Calculated properties

crystal	symmetry	functional	inverse range of the screening [Å⁻¹]
PrIO5	C2/c	a fit to the RPA's screening (on r²SCAN's bands)	1.33
Ti4BaO9	#59	a fit to the RPA's screening (on r²SCAN's bands)	1.39
SnCu2BaS4	#152	a fit to the RPA's screening (on r²SCAN's bands)	1.23
BiAl7Si16O42(O2)3	P1	a fit to the RPA's screening (on r²SCAN's bands)	1.38
Ga2BaGeS6	#1	a fit to the RPA's screening (on r²SCAN's bands)	1.25
Bi2Pb2Se5	#164	a fit to the RPA's screening (on r²SCAN's bands)	1.17
MgAl6O10	Cm	a fit to the RPA's screening (on r²SCAN's bands)	1.44
ZnNdCsTe3	#63	a fit to the RPA's screening (on r²SCAN's bands)	1.12
MgCaS2	#166	a fit to the RPA's screening (on r²SCAN's bands)	1.29
ZnK6S4	#186	a fit to the RPA's screening (on r²SCAN's bands)	1.19
α-Cd3TeO6	-	a fit to the RPA's screening (on r²SCAN's bands)	1.43
wurtzite CdS	#186	a fit to the RPA's screening (on r²SCAN's bands)	1.22
YPS	#62	a fit to the RPA's screening (on r²SCAN's bands)	1.33
Be36(CPN)(CN2)35	Fmm2	a fit to the RPA's screening (on r²SCAN's bands)	1.38
scheelite-type MoSrO4	#88	a fit to the RPA's screening (on r²SCAN's bands)	1.39
Cd2PCl2	P21/c	a fit to the RPA's screening (on r²SCAN's bands)	1.25
USrBa2O6	#148	a fit to the RPA's screening (on r²SCAN's bands)	1.37
LaB3O6	#15	a fit to the RPA's screening (on r²SCAN's bands)	1.45
HP3-SiS2	-	a fit to the RPA's screening (on r²SCAN's bands)	1.24
AgC4N3	#46	a fit to the RPA's screening (on r²SCAN's bands)	1.28
In2Mg2S5	#164	a fit to the RPA's screening (on r²SCAN's bands)	1.24
MgAg2SiSe4	#121	a fit to the RPA's screening (on r²SCAN's bands)	1.20
monoclinic SnLi2O3	#15	a fit to the RPA's screening (on r²SCAN's bands)	1.40
GaZnAg2F7	#74	a fit to the RPA's screening (on r²SCAN's bands)	1.44